Calculated properties

formula; symmetry; case; functional; remark; result
tetragonal CdPt₂Sc; I4̄m2, #119; on the lattice of ScPt2In; HISS; -; "density of states within about 0.2 eV of the Fermi level 0.296 states/eV per atom; mean Fermi velocity 6.978 10⁵ m/s"
AlGaSb2; P-4m2; -; LDA; -; calculated band gap 0.32 eV
triclinic InCdTlI₅Br; P1, #1; -; r²SCAN; -; formation energy -0.88 eV/atom
monoclinic BiScSb₂Se₂Te₄; Pm, #6; +0.5% biaxial strain in the (010) plane; PET-MAD-S 1.6+D3(BJ) (machine-learned potential); -; lowest optical phonon at the zone centre (negative if imaginary) 35.75 cm⁻¹
Pb3HgSTe3; Amm2; -; PET-OMAD-S (machine-learned potential); -; "lowest optical phonon at the zone centre (negative if imaginary) 21.49 cm⁻¹; mean lattice thermal conductivity at 300 K 0.722 W/(m K); mean lattice thermal conductivity at 300 K with a single isotope of each element 0.725 W/(m K)"
tetragonal MgBa₂F₆; I4/mmm, #139; +0.75% biaxial strain in the (001) plane; PBEsol+D3; -; "energy relative to the unstrained cell 0.649 meV/atom; mean in-plane stress, positive in tension 0.927 GPa"
D03 GaFe₃; -; -; r²SCAN; "doubtful; without LO-TO splitting"; highest zone-center phonon 256 cm-1
monoclinic GaSc₃Se₄Te₂; C2, #5; -; BEEF-vdW; -; formation energy -1.15 eV/atom
HfZr3Ta2Nb2Ge4; C2; -; GGA-PBEsol; -; volume 18.1 Å³/atom
orthorhombic Ta₂CdO₆; Imm2, #44; -; MACE-MPA-0 (machine-learned potential); -; lowest optical phonon at the zone centre (negative if imaginary) 64.12 cm⁻¹
cubic GaMg₃N; Pm3̄m, #221; -; GGA-PBEsol; -; "Drude plasma energy (mean over directions) 4.842 eV; resistivity times mean free path, ρλ (mean over directions) 15.10 10⁻¹⁶ Ω m²; Poisson's ratio (Hill average) 0.216; longitudinal speed of sound in a polycrystal 6.652 km/s; transverse speed of sound in a polycrystal 4.003 km/s; elastic Debye temperature 528.8 K"
tetragonal PtPdNbTi₃; I4/mmm, #139; -; PET-OMAD-S (machine-learned potential); doubtful: the cell and its end members may not have kept one structure; energy of mixing from Ti3NbPd2 and Ti3NbPt2 in the P4/mmm structure -10.03 meV/atom